Calculated properties

NF3 adsorbed on hydroxylated bixbyite In2O3(111), with 3.4 bridging OH per nm², coverage 0.56 per nm², intact by r2SCAN+rVV10 (remark: at best metastable, as a reacted form is lower in r2SCAN+rVV10) → substrate deformation energy E_def,sub 0.01 eV, energy cost of distorting the adsorbate from its free geometry to its adsorbed geometry 0.00 eV, ΔE_int of the deformed adsorbate and slab -0.41 eV, non-local dispersion part of the adsorption energy -0.21 eV, change in zero-point vibrational energy on adsorption 0.02 eV, highest harmonic wavenumber of the adsorbate 1051 cm-1
reaction MoO2(acac)2* → MoO2(CH3C(O)CHC(CH2)O)(acac)* + H* on Mo(321) precovered with 5.4 CH3 per nm², 1.67 nm² cell, acac: acetylacetonate by harmonic transition-state theory on rev-vdW-DF2 (remark: this method missed its lab check on clean surfaces' barriers; a stray imaginary mode, so a lower structure may lie near; the layer rearranges into a higher form than its reference, and a lower one may exist; the search may have missed a lower arrangement of the layer; may be too fast, as any rise to the separated fragments isn't counted) → log10 of the reactive sticking probability at 300 °C, assuming no blocking by the layer 0.0
Ti (space group No. 194), vacancy-mediated migration of Fe, substituting for Ti, as a complex with a vacant Ti site by DFT-r2SCAN (remark: not checked against measurements) → vacancy–solute binding energy, positive for attraction 0.14 eV
α-Al₂O₃, N–Si defect pair (N(O)–Si(Al)), charge -1, spin 1/2, about C1 symmetry, nucleus: O with 1 Si at 1.76 Å and 3 Al at 1.88 to 2.07 Å, 1.76 Å from the atom with the most spin, mean of 2 alike by PBEsol on HSE06 geometries (remark: this charge is never the stable one) → a_iso(¹⁷O) -110 MHz, ¹⁷O anisotropic HFCC A_aniso (A∥ = A_iso + 2A_aniso) -7.06 MHz, local spin population from Voronoi analysis 0.056 electrons
monoclinic HfO2 (space group P21/c), W on Hf's site next to interstitial O, charge -1, spin 1/2, about C1 symmetry, nucleus: Hf with 8 O at 2.06 to 2.44 Å, 3.4 Å from the atom with the most spin by DFT-HSE06 (remark: hardly checked against measurements for such a metal; the isotropic part lacks core polarization) → principal component of A(¹⁷⁷Hf) with the smallest absolute value 24.7 MHz, intermediate-magnitude principal value of the ¹⁷⁷Hf hyperfine tensor 25.7 MHz, largest-magnitude principal value of the ¹⁷⁷Hf hyperfine tensor 27.1 MHz
the aqueous cleavage of the Ti-O bond of Ti(OH)3-OTi(OH)3 (a cluster model of TiO2) by H2O2 (keeping its O-O bond), 3 further explicit waters, etchant at 1 mol/L, a path on which the metal first binds the new group by LC-ωPBE-D3(BJ)/SMD//B3LYP-D4 (remark: this method missed its lab check; includes the metal's uptake of water; the metal may hold too few waters; forms with a further bridge, which can be much lower, were left out) → Gibbs free energy at 25 °C of the 3rd intermediate (bond uncleaved, newly coordinated non-aqua ligand on the metal) minus that of the isolated reactants -27.8 kJ/mol, relative Gibbs energy of TS4 (Ti-O bond breaking, 25 °C, separated reactants set to zero) 15.8 kJ/mol
wurtzite AlN (space group P63mc), P on Al's site, net spin 0 μB at charge +2 and 1 μB at charge +1 by DD-r2SCAN (remark: one charge is never the lowest (negative U)) → (+2/+1) double donor level above the valence band 5.25 eV, (+2/+1) double donor level below the conduction band 1.40 eV
Al(CH₃)₂Cl* → Al(CH₃)Cl* + CH₃* step on a mixed Al/Rh-terminated RhAl(110) slab carrying 7.9 co-adsorbed CH₃ per nm² beforehand, surface cell area 1.01 nm² by harmonic transition-state theory on RPBE//rev-vdW-DF2 (remark: may be too fast, as any rise to the separated fragments isn't counted; the reactant is unbound in this method, so this means little) → log10(kf/s⁻¹) at 200 °C -30.6, log10(kf/s⁻¹) at 300 °C -23.6, log10(kf/s⁻¹) at 400 °C -18.6
amorphous Ga-Zn oxide (Ga:Zn = 2:1), Ga atom (bonded to 4 O; 3.13 Å from the defect) at an O vacancy holding two H (charge 0; as two H on metals; the missing O was bonded to 2 Ga and 1 Zn; nearest metals Ga at 1.7 Å, Ga at 1.9 Å, Zn at 2.0 Å, Zn at 3.0 Å and Ga at 3.1 Å) by DFT-r2SCAN (remark: such values missed their lab check; a learned potential made the glass; the sign means little, as η is near 1) → ⁷¹Ga quadrupole coupling constant (C_Q) -12.8 MHz, asymmetry parameter η of the electric field gradient tensor 0.92
Re (space group No. 194), tensile axis ∥ [2-1-10], all other σij = 0 by DFT-r2SCAN (remark: in r2SCAN the structure is unstable, or nearly so, even before it's strained) → E (small strain) 479 GPa
uncovered (110) surface of SnO₂ with the rutile structure, ordered monolayer of the alcohol C8H18O (R-OH → RO* + H*, R = octyl, H* on a surface anion), 2-molecule cell, 3.11 molecules/nm² by r2SCAN+rVV10 on rev-vdW-DF2 geometries (remark: this kind of calculation missed its lab check; sensitive to the slab's thickness; such changes were mostly too negative) → work function shift relative to the uncoated surface, from the vacuum potential step in the absence of band bending -1.25 eV
Ni₂Si (nickel silicide) (space group No. 62), vacancy-mediated migration of Sc, Ni-site species + V_Ni pair, cell setting with b < a < c by RPBE on r2SCAN geometries (remark: not checked against measurements; activation energies built on it missed their lab check) → energy barrier for migration parallel to [100] 1.76 eV, upper bound on Em for in-plane migration in (001) 1.90 eV, upper bound on the migration barrier for three-dimensional diffusion 2.05 eV, highest transition-state energy among the impurity hops, referenced to the ground-state impurity–vacancy complex 1.90 eV
clean Pd(111) single-crystal surface, ordered monolayer of the thiol C6H6S (R-SH → RS* + ½ H2, R = phenyl), 2-molecule cell, 4.36 molecules/nm² by rev-vdW-DF2 (remark: this kind of calculation missed its lab check; r2SCAN+rVV10's magnetism here may be an artefact) → SAM thickness (uncoated surface's top atom to molecules' top atom, H atoms excluded) 5.5 Å
reaction Al(C2H5)(Cp)* → Al(Cp)* + C2H5* on Al-terminated D023-ZrAl3(110) by rev-vdW-DF2 (remark: this method missed its lab check; no saddle, as the path falls straight to the products; the top lies below the separated reactants or products) → E_max(proposed path) − E(adsorbed reactant) -0.03 eV
CO₂ adsorbed on GaN(0001) with NH₂ on 3/4 of the top Ga atoms and NH₃ on the remaining 1/4, associative (non-dissociative) adsorption at 0.95 nm⁻² by r2SCAN+rVV10 (remark: the slab has an unscreened polarization field; at best metastable, as a reacted form is lower in r2SCAN+rVV10) → closest-contact distance between adsorbate C and surface N atoms not bonded to each other 2.99 Å, maximum adsorption-induced C–O bond length change 0.002 Å
argutite (GeO₂), substitutional N impurity at the O site (N(O)), spin state with total moment 1 μB for defect charge +4 and 0 μB for defect charge +3, metastable form of the defect at charge +3 by DD-r2SCAN (remark: it has rearranged away from the named sites; the same atoms are lower as another defect; one charge is never the lowest (negative U)) → (+4/+3) transition level above the valence band 1.26 eV, (+4/+3) transition level below the conduction band 3.74 eV